bare Co(0001) slab, reaction [C4H7O]* + HfCl4 → Cl* + [C4H7O]HfCl3* at a full inhibitor layer of butanal (bound by butanal → C4H7O* + ½ H2; 6.1 per nm²), 1.47 nm² cell; rev-vdW-DF2//r2SCAN+rVV10 (remark: not checked against measurements); reaction energy before product desorption, relative to the separated reactants 2.01 eV
reaction Ni(EtCp)* + H* → Ni* + EtCpH* on Ni(111), EtCpH: 1-ethylcyclopentadiene; harmonic transition-state theory on RPBE//rev-vdW-DF2 (remark: only an estimate, as no saddle converged); log₁₀(k1/s⁻¹), forward step, per site with θ = 1 for each adsorbed reactant, T = 200 °C -8.8; log₁₀(k1/s⁻¹), forward step, per site with θ = 1 for each adsorbed reactant, T = 300 °C -4.9; log₁₀(k1/s⁻¹), forward step, per site with θ = 1 for each adsorbed reactant, T = 400 °C -2.3; log10 of the reverse rate constant in s⁻¹ at 300 °C, per site at unit coverages 8.8
H2S adsorbed on GaAs(110), with one OH on each top Ga and one H on each top As, coverage 0.74 per nm², reacted: split into SH (on Ga) and H (on O), 1 S-H bond opened; rev-vdW-DF2//r2SCAN+rVV10 (remark: not checked against measurements; the surface is metastable, as it has a lower form; other products may be lower); energy change on reactive adsorption of the gas-phase molecule (negative if exothermic) -0.69 eV
melt-quenched amorphous InGaZnO4 (quench rate 270 K/ps), O atom (bonded to 3 In and 1 Zn; 3.37 Å from the defect) at an O vacancy holding two H (charge 0; as two H on metals; the missing O was bonded to 2 In and 2 Zn; nearest metals Zn at 1.8 Å, Zn at 2.0 Å, In at 2.2 Å, Ga at 3.4 Å and Ga at 3.5 Å); HSE06 on r2SCAN geometries (remark: such values missed their lab check; a learned potential made the glass; includes a lasting rearrangement of the glass); ¹⁷O quadrupole coupling C_Q (eQV_zz/h) -2.52 MHz
a-InGaO (In:Ga = 3:1), In atom (bonded to 6 O; 3.22 Å from the defect) at interstitial H (charge -1; as a hydroxyl; nearest metals In at 2.5 Å, In at 2.5 Å, In at 2.8 Å, In at 3.0 Å and In at 3.1 Å); r2SCAN meta-GGA (remark: such values missed their lab check, which had only other elements; a learned potential made the glass; it may ionize in a larger cell; metals trap two of the electrons, and in HSE06 such forms are almost never as stable as charge +1; includes a lasting rearrangement of the glass); ¹¹⁵In NQCC (C_Q) 271 MHz; quadrupole asymmetry parameter η 0.61
trimethylsilylated α-cristobalite SiO2(101) (2.4 OSiMe3/nm², 2.4 OH/nm²), band of the rock of CH3 bonded to Si (mixed with the bend of OH bonded to Si; antisymmetric Si-C stretch of CH3 bonded to Si; the highest in wavenumber of 3 such; 14 modes per cell), 1.6 nm² cell; r2SCAN+rVV10 (remark: such values missed their lab check in r2SCAN+rVV10; one of several forms of this termination); min. harmonic freq. in the band 841 cm⁻¹; harmonic wavenumber of the highest mode in the band 882 cm⁻¹; harmonic vibrational frequency for an electric field normal to the surface 875 cm⁻¹; harmonic wavenumber for an electric field parallel to the surface 856 cm⁻¹
one N atom replacing one O atom in a-In2O3, at an O site originally bonded to In at 2.02 Å, In at 2.10 Å, In at 2.16 Å; r2SCAN meta-GGA (remark: a learned potential made the glass; not checked against measurements, and a related check on crystals missed; a single hole may be bound too weakly; one site in one model; in a larger cell the conduction band may take its electrons); (0/-) defect level below the bottom of the conduction band -0.26 eV; (0/-) defect level above the top of the valence band 1.44 eV
WCl6 adsorbed at the bare (100) facet of TiN, coverage 0.86 per nm², reacted: split into WCl4 (on N and Ti) and 2 × Cl (on Ti), 2 W-Cl bonds opened; rev-vdW-DF2 (remark: the same calculation in r2SCAN+rVV10 missed its lab check; other products may be lower); energy change on reactive adsorption of the gas-phase molecule (negative if exothermic) -6.03 eV